## the L12 Al3Sc(111) / 8.1 F atoms per nm² / L12 Al3Sc(111) junction, listed from the bottom up, close-packed rows parallel, the two leads twinned
DFT (PBEsol) results
remark: the same calculation in r2SCAN missed its lab check; an idealized interface; a lower structure may exist
work of separation (at the weakest cut): 1.34 J/m²

## Sigma 17 (223)[1-10] symmetric tilt CSL boundary in tungsten (BCC)
r2SCAN meta-GGA results
remark: not checked against measurements
work of separation: 5.33 J/m²

## Σ37 (610)[001] symmetric tilt grain boundary in bcc Mo
RPBE results
remark: not checked against measurements
work of separation: 4.28 J/m²

## Σ3 (11 11 -1)/(115)[1-10] ATGB in fcc Ir
RPBE results
remark: not checked against measurements
work of separation: 4.45 J/m²

## Σ5 (001) twist grain boundary in bcc Fe
RPBE results
remark: not checked against measurements; the cut leaves faces that lie above the crystal's plain ones
work of separation: 3.14 J/m²

## (11-26)[1-100] symmetric tilt grain boundary in hcp Zr
DFT (PBEsol) results
remark: not checked against measurements; a lower structure may exist; the work of separation may be too high; may not be converged; may depend on the cell's size
work of separation: 3.41 J/m²

## Σ15 (5-12)[11-2] symmetric tilt grain boundary in CsCl-type RuAl
r2SCAN meta-GGA results
remark: not checked against measurements
work of separation: 3.70 J/m²

## Σ77 (8-23)[11-2] symmetric tilt grain boundary in CsCl-type NiAl
DFT (PBEsol) results
remark: not checked against measurements
work of separation: 3.84 J/m²

## the (10-13)[1-210] symmetric tilt grain boundary in hcp Ru
DFT (PBEsol) results
remark: not checked against measurements
work of separation: 6.30 J/m²

## the (11-25)[1-100] symmetric tilt grain boundary in hcp Re
r2SCAN meta-GGA results
remark: not checked against measurements
work of separation: 5.38 J/m²

## Σ29 (520)[001] symmetric tilt grain boundary in CsCl-type IrAl
r2SCAN meta-GGA results
remark: not checked against measurements
work of separation: 3.54 J/m²

## Σ49 (853)[-111] symmetric tilt grain boundary in fcc Rh
RPBE results
remark: not checked against measurements
work of separation: 3.05 J/m²

## Σ3 (111)[1-10] symmetric tilt grain boundary in fluorite NiSi2
r2SCAN meta-GGA results
remark: not checked against measurements
work of separation: 1.59 J/m²

## the Σ83 (735)[11-2] symmetric tilt grain boundary in fcc Al
RPBE results
remark: not checked against measurements
work of separation: 1.25 J/m²

## Σ43 (335)[1-10] symmetric tilt grain boundary in rock-salt HfN
r2SCAN meta-GGA results
remark: not checked against measurements
work of separation: 2.88 J/m²

## Σ = 21 (541) symmetrical tilt boundary about [-111] in f.c.c. silver
DFT (PBEsol) results
remark: not checked against measurements; may depend on the cell's size
work of separation: 1.83 J/m²

## Σ11(113)[1-10] symmetric tilt boundary in an fcc Au bicrystal
RPBE results
remark: not checked against measurements
work of separation: 1.22 J/m²

## Σ3 (111)[1-10] symmetric tilt grain boundary in rock-salt MgO
r2SCAN meta-GGA results
remark: not checked against measurements
work of separation: 4.37 J/m²

## Σ55 (9-52)[11-2] symmetric tilt grain boundary in bcc Nb
r2SCAN meta-GGA results
remark: not checked against measurements
work of separation: 3.63 J/m²

## Σ17(223)[1-10] STGB in fcc Cu
RPBE results
remark: not checked against measurements; may depend on the cell's size
work of separation: 1.93 J/m²

## the (30-31) twin boundary in WC-type MoP
r2SCAN meta-GGA results
remark: not checked against measurements; the cut leaves faces that lie above the crystal's plain ones
work of separation: 3.50 J/m²

## WC-type WC (21-33) twin boundary
DFT (PBEsol) results
remark: not checked against measurements
work of separation: 5.06 J/m²

## Σ73 (11 -3 4)[11-2] symmetric tilt grain boundary in bcc Ta
RPBE results
remark: not checked against measurements; a lower structure may exist; may depend on the cell's size
work of separation: 3.83 J/m²

## (001) twinning interface in monoclinic HfO2
DFT (PBEsol) results
remark: not checked against measurements; may depend on the cell's size
work of separation: 2.81 J/m²